First-principles data

a mean-field microkinetic model on optB88-vdW//rev-vdW-DF2 (worse than guessing on published processes) gives thermal ALD of Mo on Mo(321) using MoF6 and H2O (doses: 10 Pa for 2 s then 100 Pa for 10 s, with 5 s purges) (remark: this model missed its lab check; every site acts as a step edge in the model; saturation is unsure, as dense layers rebuild the surface; no growth of Mo, with solid MoO2 favoured; that may be false, as this functional puts deposition too far uphill; not yet steady) a net Mo atom uptake per ALD cycle at 100 °C of 0.00 atoms/nm².